[B3LYP-D4/C-PCM] first intermediate in the aqueous cleavage of the Si-O bond of Si(OSiH3)2(OH)-OH (a cluster model of SiO2) by HF with H3PO4, 3 further explicit waters, etchant at 1 mol/L, its parts already together, associative path; at this point: adduct: distance between the central Si and the leaving O = 1.691 angstrom, silicon–fluorine distance in the new bond = 1.745 angstrom, angle of the new bond relative to the bond to the leaving group = 89 degrees
[B3LYP-D4/C-PCM] second transition state in the aqueous cleavage of the Si-O bond of Si(OH)3-OH by water (helped by HF), 3 further explicit waters, etchant at 1 mol/L, associative path; at this point: H transfer: distance between the central Si and the leaving O = 1.686 angstrom, magnitude of the imaginary wavenumber = 341 cm^-1
[B3LYP-D4/C-PCM] third intermediate in the aqueous cleavage of the Si-O bond of Si-OH at a corner of the cage Si4O6, whose other corners bear H (a cluster model of SiO2) by water (helped by H3PO4), 3 further explicit waters, etchant at 1 mol/L, associative path; at this point: adduct: distance between the central Si and the leaving O = 1.858 angstrom
[B3LYP-D4/C-PCM] fourth intermediate in the aqueous cleavage of the Si-O bond of SiF3-OHf(OH)3 (a cluster model of a silicate of Hf) by water (helped by H3PO4), 3 further explicit waters, etchant at 1 mol/L, associative path; at this point: adduct: distance between the central Si and the leaving O = 1.872 angstrom